Relaxed structures from a DFT study of Si2Cl6 adsorbed on Si-terminated NbSi2(10-12) precovered with 5.2 Br per nm²

They can include metastable forms and reference structures, such as a clean host or a free molecule. Learned potentials proposed many of the starting structures, and made any amorphous part.

A slab (Br8Cl6Nb27Si62), relaxed in rev-vdW-DF2 with the first 45 atoms held:
103
Lattice="14.3393 0 0 -4.658 10.7008 0 0 0 27.5" pbc="T T F"
Si 10.837 1.617 6
Si 6.56 2.243 6.037
Si -0.275 5.184 6
Si 9.787 5.81 6.037
Si 2.952 8.751 6
Si -1.325 9.377 6.037
Si 13.782 0.504 6.487
Si 2.67 4.071 6.487
Si 5.897 7.638 6.487
Nb 8.364 0.541 6.881
Si 4.105 1.081 6.863
Nb 11.592 4.108 6.881
Si 7.332 4.648 6.863
Nb 0.479 7.674 6.881
Si 10.559 8.215 6.863
Nb 0.284 2.986 7.313
Nb 3.511 6.553 7.313
Nb 6.738 10.12 7.313
Nb 1.702 0.082 7.744
Nb 4.929 3.648 7.744
Nb 8.156 7.215 7.744
Si 9.119 3.031 7.763
Si -1.993 6.598 7.763
Si 1.234 10.165 7.763
Si 12.238 1.901 8.138
Si 1.126 5.468 8.138
Si 4.353 9.035 8.138
Si 6.803 2.023 8.588
Si 2.526 2.649 8.626
Si 10.03 5.59 8.588
Si 5.753 6.216 8.626
Si -1.082 9.157 8.588
Si 8.981 9.783 8.626
Si 9.748 0.911 9.076
Si -1.364 4.478 9.076
Si 1.863 8.045 9.076
Nb 4.331 0.947 9.47
Si 0.071 1.487 9.451
Nb 7.558 4.514 9.47
Si 3.298 5.054 9.451
Nb 10.785 8.081 9.47
Si 6.525 8.621 9.451
Nb 10.589 3.393 9.901
Nb -0.523 6.96 9.901
Nb 2.704 10.526 9.901
Nb 12.015 0.505 10.29
Si 5.098 3.435 10.325
Nb 0.899 4.068 10.279
Si 8.325 7 10.326
Nb 4.123 7.628 10.284
Si -2.792 10.568 10.325
Si 8.226 2.292 10.708
Si 11.449 5.866 10.703
Si 0.335 9.431 10.705
Si 12.836 3.067 11.143
Si 1.727 6.638 11.141
Si 4.947 10.188 11.124
Si 2.691 2.413 11.235
Si 5.92 5.984 11.245
Si 9.14 9.547 11.244
Si 5.722 1.319 11.741
Si 8.96 4.887 11.748
Si -2.156 8.451 11.752
Nb 0.275 1.392 11.993
Nb 3.5 4.955 11.995
Nb 6.729 8.518 12.002
Si 10.491 1.851 12.187
Si -0.637 5.414 12.171
Si 2.597 8.993 12.178
Nb 3.35 0.214 12.435
Nb 6.579 3.78 12.438
Nb 9.81 7.345 12.44
Nb 11.234 4.381 12.832
Nb 0.115 7.94 12.835
Si 12.294 0.352 12.919
Nb 7.978 0.83 12.864
Si 1.165 3.902 12.885
Si 4.351 7.427 12.917
Si 4.21 2.767 13.117
Si 7.452 6.33 13.122
Si -3.669 9.903 13.113
Si 8.92 3.125 13.499
Si -2.196 6.678 13.503
Si 5.224 9.963 13.531
Si 1.014 10.234 13.499
Si -1.074 2.942 13.737
Si 2.012 6.348 13.729
Br 3.263 1.552 14.918
Br 6.505 5.094 14.923
Br 9.766 8.691 14.932
Br 6.785 0.49 15.348
Br 10.077 4.02 15.344
Br -1.044 7.561 15.343
Br -0.598 2.523 15.949
Br 2.331 5.707 15.921
Cl 10.899 0.452 16.632
Cl 4.692 8.194 16.771
Cl 8.193 6.958 17.675
Si 5.723 9.594 17.855
Cl 9.206 9.98 18.684
Si 7.674 8.624 18.759
Cl 4.528 10.304 19.358
Cl 7.335 8.066 20.698

A slab (Br8Cl6Nb27Si62), relaxed in rev-vdW-DF2 with the first 45 atoms held:
103
Lattice="14.3393 0 0 -4.658 10.7008 0 0 0 27.5" pbc="T T F"
Si 10.837 1.617 6
Si 6.56 2.243 6.037
Si -0.275 5.184 6
Si 9.787 5.81 6.037
Si 2.952 8.751 6
Si -1.325 9.377 6.037
Si 13.782 0.504 6.487
Si 2.67 4.071 6.487
Si 5.897 7.638 6.487
Nb 8.364 0.541 6.881
Si 4.105 1.081 6.863
Nb 11.592 4.108 6.881
Si 7.332 4.648 6.863
Nb 0.479 7.674 6.881
Si 10.559 8.215 6.863
Nb 0.284 2.986 7.313
Nb 3.511 6.553 7.313
Nb 6.738 10.12 7.313
Nb 1.702 0.082 7.744
Nb 4.929 3.648 7.744
Nb 8.156 7.215 7.744
Si 9.119 3.031 7.763
Si -1.993 6.598 7.763
Si 1.234 10.165 7.763
Si 12.238 1.901 8.138
Si 1.126 5.468 8.138
Si 4.353 9.035 8.138
Si 6.803 2.023 8.588
Si 2.526 2.649 8.626
Si 10.03 5.59 8.588
Si 5.753 6.216 8.626
Si -1.082 9.157 8.588
Si 8.981 9.783 8.626
Si 9.748 0.911 9.076
Si -1.364 4.478 9.076
Si 1.863 8.045 9.076
Nb 4.331 0.947 9.47
Si 0.071 1.487 9.451
Nb 7.558 4.514 9.47
Si 3.298 5.054 9.451
Nb 10.785 8.081 9.47
Si 6.525 8.621 9.451
Nb 10.589 3.393 9.901
Nb -0.523 6.96 9.901
Nb 2.704 10.526 9.901
Nb 12.015 0.505 10.29
Si 5.098 3.435 10.325
Nb 0.899 4.067 10.278
Si 8.324 7 10.326
Nb 4.123 7.628 10.284
Si -2.792 10.568 10.325
Si 8.226 2.292 10.709
Si 11.449 5.866 10.703
Si 0.335 9.431 10.706
Si 12.836 3.067 11.142
Si 1.728 6.639 11.141
Si 4.946 10.186 11.124
Si 2.691 2.413 11.234
Si 5.92 5.984 11.245
Si 9.14 9.546 11.243
Si 5.722 1.319 11.74
Si 8.959 4.887 11.75
Si -2.156 8.45 11.752
Nb 0.274 1.392 11.993
Nb 3.499 4.955 11.994
Nb 6.729 8.518 12.002
Si 10.491 1.852 12.184
Si -0.637 5.414 12.172
Si 2.598 8.994 12.181
Nb 3.349 0.214 12.436
Nb 6.579 3.78 12.44
Nb 9.809 7.345 12.44
Nb 11.234 4.381 12.832
Nb 0.115 7.939 12.835
Si 12.295 0.355 12.918
Nb 7.977 0.831 12.865
Si 1.166 3.899 12.881
Si 4.353 7.426 12.916
Si 4.21 2.768 13.118
Si 7.451 6.331 13.122
Si -3.67 9.901 13.114
Si 8.922 3.125 13.501
Si -2.197 6.678 13.503
Si 5.24 9.981 13.533
Si 1.013 10.235 13.499
Si -1.07 2.95 13.734
Si 2.001 6.335 13.728
Br 3.257 1.554 14.917
Br 6.515 5.098 14.929
Br 9.76 8.688 14.935
Br 6.775 0.503 15.344
Br 10.086 4.001 15.348
Br -1.045 7.563 15.343
Br 2.299 5.663 15.915
Br -0.592 2.559 15.951
Cl 4.511 8.263 16.625
Cl 11.324 0.133 16.665
Cl 8.178 7.007 17.784
Si 5.613 9.509 17.82
Si 7.106 8.204 19.062
Cl 4.361 10.545 19.067
Cl 8.388 9.415 20.099
Cl 6.053 7.023 20.361

A slab (Br8Cl6Nb27Si62), relaxed in rev-vdW-DF2 with the first 45 atoms held:
103
Lattice="14.3393 0 0 -4.658 10.7008 0 0 0 27.5" pbc="T T F"
Si 10.837 1.617 6
Si 6.56 2.243 6.037
Si -0.275 5.184 6
Si 9.787 5.81 6.037
Si 2.952 8.751 6
Si -1.325 9.377 6.037
Si 13.782 0.504 6.487
Si 2.67 4.071 6.487
Si 5.897 7.638 6.487
Nb 8.364 0.541 6.881
Si 4.105 1.081 6.863
Nb 11.592 4.108 6.881
Si 7.332 4.648 6.863
Nb 0.479 7.674 6.881
Si 10.559 8.215 6.863
Nb 0.284 2.986 7.313
Nb 3.511 6.553 7.313
Nb 6.738 10.12 7.313
Nb 1.702 0.082 7.744
Nb 4.929 3.648 7.744
Nb 8.156 7.215 7.744
Si 9.119 3.031 7.763
Si -1.993 6.598 7.763
Si 1.234 10.165 7.763
Si 12.238 1.901 8.138
Si 1.126 5.468 8.138
Si 4.353 9.035 8.138
Si 6.803 2.023 8.588
Si 2.526 2.649 8.626
Si 10.03 5.59 8.588
Si 5.753 6.216 8.626
Si -1.082 9.157 8.588
Si 8.981 9.783 8.626
Si 9.748 0.911 9.076
Si -1.364 4.478 9.076
Si 1.863 8.045 9.076
Nb 4.331 0.947 9.47
Si 0.071 1.487 9.451
Nb 7.558 4.514 9.47
Si 3.298 5.054 9.451
Nb 10.785 8.081 9.47
Si 6.525 8.621 9.451
Nb 10.589 3.393 9.901
Nb -0.523 6.96 9.901
Nb 2.704 10.526 9.901
Nb 12.015 0.505 10.289
Si 5.096 3.435 10.325
Nb 0.901 4.069 10.286
Si 8.325 6.999 10.324
Nb 4.124 7.629 10.282
Si -2.792 10.568 10.326
Si 8.226 2.291 10.709
Si 11.45 5.867 10.701
Si 0.335 9.431 10.704
Si 12.84 3.071 11.143
Si 1.726 6.636 11.142
Si 4.945 10.183 11.12
Si 2.688 2.414 11.241
Si 5.918 5.981 11.24
Si 9.142 9.546 11.241
Si 5.72 1.317 11.74
Si 8.959 4.885 11.745
Si -2.157 8.45 11.752
Nb 0.272 1.389 11.996
Nb 3.501 4.956 11.996
Nb 6.728 8.516 11.999
Si 10.492 1.857 12.184
Si -0.639 5.418 12.167
Si 2.594 8.992 12.178
Nb 3.348 0.213 12.438
Nb 6.58 3.778 12.437
Nb 9.808 7.344 12.437
Nb 11.232 4.384 12.828
Nb 0.117 7.94 12.834
Si 12.296 0.356 12.917
Nb 7.976 0.831 12.867
Si 1.163 3.924 12.904
Si 4.367 7.446 12.908
Si 4.211 2.768 13.119
Si 7.45 6.326 13.115
Si -3.672 9.898 13.116
Si 8.919 3.128 13.499
Si -2.194 6.677 13.501
Si 5.266 10.017 13.527
Si 1.011 10.235 13.499
Si -1.084 2.935 13.739
Si 2.083 6.427 13.74
Br 3.26 1.555 14.921
Br 6.516 5.086 14.925
Br 9.75 8.668 14.933
Br 6.778 0.484 15.346
Br 10.07 4.059 15.333
Br -1.035 7.548 15.342
Br -0.684 2.423 15.948
Br 2.484 5.922 15.951
Cl 5.88 8.297 16.411
Cl 10.234 0.872 17.005
Si 5.572 9.716 17.867
Cl 9.083 10.011 18.441
Cl 3.771 9.366 18.77
Si 7.329 9.571 19.402
Cl 7.412 7.666 20.149
Cl 11.683 0.203 20.926

A slab (Br8Cl6Nb27Si62), relaxed in rev-vdW-DF2 with the first 45 atoms held:
103
Lattice="14.3393 0 0 -4.658 10.7008 0 0 0 27.5" pbc="T T F"
Si 10.837 1.617 6
Si 6.56 2.243 6.037
Si -0.275 5.184 6
Si 9.787 5.81 6.037
Si 2.952 8.751 6
Si -1.325 9.377 6.037
Si 13.782 0.504 6.487
Si 2.67 4.071 6.487
Si 5.897 7.638 6.487
Nb 8.364 0.541 6.881
Si 4.105 1.081 6.863
Nb 11.592 4.108 6.881
Si 7.332 4.648 6.863
Nb 0.479 7.674 6.881
Si 10.559 8.215 6.863
Nb 0.284 2.986 7.313
Nb 3.511 6.553 7.313
Nb 6.738 10.12 7.313
Nb 1.702 0.082 7.744
Nb 4.929 3.648 7.744
Nb 8.156 7.215 7.744
Si 9.119 3.031 7.763
Si -1.993 6.598 7.763
Si 1.234 10.165 7.763
Si 12.238 1.901 8.138
Si 1.126 5.468 8.138
Si 4.353 9.035 8.138
Si 6.803 2.023 8.588
Si 2.526 2.649 8.626
Si 10.03 5.59 8.588
Si 5.753 6.216 8.626
Si -1.082 9.157 8.588
Si 8.981 9.783 8.626
Si 9.748 0.911 9.076
Si -1.364 4.478 9.076
Si 1.863 8.045 9.076
Nb 4.331 0.947 9.47
Si 0.071 1.487 9.451
Nb 7.558 4.514 9.47
Si 3.298 5.054 9.451
Nb 10.785 8.081 9.47
Si 6.525 8.621 9.451
Nb 10.589 3.393 9.901
Nb -0.523 6.96 9.901
Nb 2.704 10.526 9.901
Nb 12.014 0.504 10.288
Si 5.096 3.435 10.324
Nb 0.9 4.069 10.286
Si 8.325 6.999 10.325
Nb 4.124 7.629 10.283
Si -2.792 10.568 10.326
Si 8.226 2.292 10.708
Si 11.449 5.867 10.703
Si 0.334 9.431 10.705
Si 12.84 3.071 11.144
Si 1.726 6.636 11.143
Si 4.945 10.184 11.12
Si 2.688 2.415 11.241
Si 5.918 5.981 11.241
Si 9.142 9.546 11.242
Si 5.72 1.317 11.738
Si 8.959 4.886 11.745
Si -2.157 8.45 11.754
Nb 0.272 1.389 11.995
Nb 3.501 4.956 11.995
Nb 6.729 8.517 11.999
Si 10.493 1.857 12.183
Si -0.64 5.418 12.167
Si 2.594 8.993 12.178
Nb 3.347 0.213 12.438
Nb 6.579 3.778 12.436
Nb 9.808 7.345 12.44
Nb 11.232 4.383 12.83
Nb 0.118 7.94 12.835
Si 12.295 0.352 12.915
Nb 7.976 0.832 12.866
Si 1.16 3.922 12.905
Si 4.365 7.446 12.909
Si 4.21 2.768 13.119
Si 7.449 6.326 13.116
Si -3.672 9.899 13.117
Si 8.919 3.128 13.498
Si -2.194 6.676 13.502
Si 5.26 10.013 13.528
Si 1.009 10.237 13.497
Si -1.094 2.918 13.74
Si 2.081 6.421 13.74
Br 3.255 1.557 14.919
Br 6.514 5.085 14.924
Br 9.756 8.677 14.939
Br 6.77 0.503 15.338
Br 10.069 4.05 15.335
Br -1.03 7.546 15.344
Br -0.71 2.382 15.946
Br 2.492 5.905 15.948
Cl 5.992 8.345 16.373
Cl 10.138 0.862 17.122
Si 5.943 9.726 17.898
Cl 2.481 9.056 18.484
Cl 7.784 9.799 18.788
Si 4.301 9.047 19.418
Cl 4.735 7.152 20.057
Cl 4.267 10.33 21.013

A slab (Br8Cl6Nb27Si62), relaxed in rev-vdW-DF2 with the first 45 atoms held:
103
Lattice="14.3393 0 0 -4.658 10.7008 0 0 0 27.5" pbc="T T F"
Si 10.837 1.617 6
Si 6.56 2.243 6.037
Si -0.275 5.184 6
Si 9.787 5.81 6.037
Si 2.952 8.751 6
Si -1.325 9.377 6.037
Si 13.782 0.504 6.487
Si 2.67 4.071 6.487
Si 5.897 7.638 6.487
Nb 8.364 0.541 6.881
Si 4.105 1.081 6.863
Nb 11.592 4.108 6.881
Si 7.332 4.648 6.863
Nb 0.479 7.674 6.881
Si 10.559 8.215 6.863
Nb 0.284 2.986 7.313
Nb 3.511 6.553 7.313
Nb 6.738 10.12 7.313
Nb 1.702 0.082 7.744
Nb 4.929 3.648 7.744
Nb 8.156 7.215 7.744
Si 9.119 3.031 7.763
Si -1.993 6.598 7.763
Si 1.234 10.165 7.763
Si 12.238 1.901 8.138
Si 1.126 5.468 8.138
Si 4.353 9.035 8.138
Si 6.803 2.023 8.588
Si 2.526 2.649 8.626
Si 10.03 5.59 8.588
Si 5.753 6.216 8.626
Si -1.082 9.157 8.588
Si 8.981 9.783 8.626
Si 9.748 0.911 9.076
Si -1.364 4.478 9.076
Si 1.863 8.045 9.076
Nb 4.331 0.947 9.47
Si 0.071 1.487 9.451
Nb 7.558 4.514 9.47
Si 3.298 5.054 9.451
Nb 10.785 8.081 9.47
Si 6.525 8.621 9.451
Nb 10.589 3.393 9.901
Nb -0.523 6.96 9.901
Nb 2.704 10.526 9.901
Nb 12.015 0.505 10.29
Si 5.098 3.435 10.325
Nb 0.899 4.067 10.278
Si 8.325 6.999 10.326
Nb 4.123 7.628 10.284
Si -2.792 10.568 10.325
Si 8.226 2.292 10.709
Si 11.449 5.866 10.703
Si 0.335 9.431 10.706
Si 12.836 3.067 11.142
Si 1.728 6.639 11.14
Si 4.946 10.186 11.126
Si 2.691 2.413 11.234
Si 5.92 5.984 11.245
Si 9.14 9.546 11.243
Si 5.722 1.318 11.741
Si 8.959 4.886 11.75
Si -2.156 8.45 11.752
Nb 0.275 1.392 11.993
Nb 3.499 4.955 11.995
Nb 6.729 8.518 12.001
Si 10.491 1.852 12.184
Si -0.636 5.414 12.172
Si 2.598 8.993 12.18
Nb 3.35 0.214 12.435
Nb 6.579 3.779 12.439
Nb 9.81 7.345 12.44
Nb 11.234 4.381 12.832
Nb 0.115 7.939 12.835
Si 12.295 0.355 12.918
Nb 7.978 0.831 12.866
Si 1.167 3.901 12.881
Si 4.354 7.428 12.917
Si 4.21 2.767 13.118
Si 7.451 6.331 13.123
Si -3.669 9.901 13.113
Si 8.922 3.124 13.501
Si -2.196 6.677 13.503
Si 5.243 9.982 13.535
Si 1.013 10.234 13.499
Si -1.067 2.955 13.734
Si 2.006 6.341 13.728
Br 3.26 1.553 14.917
Br 6.514 5.093 14.926
Br 9.766 8.687 14.934
Br 6.779 0.493 15.347
Br 10.088 3.998 15.348
Br -1.044 7.561 15.343
Br 2.305 5.676 15.916
Br -0.59 2.571 15.952
Cl 11.415 0.057 16.66
Cl 4.607 8.187 16.679
Cl 8.296 6.882 17.736
Si 5.753 9.421 17.845
Si 7.297 8.122 19.033
Cl 4.55 10.445 19.148
Cl 8.64 9.348 19.971
Cl 6.305 6.982 20.413
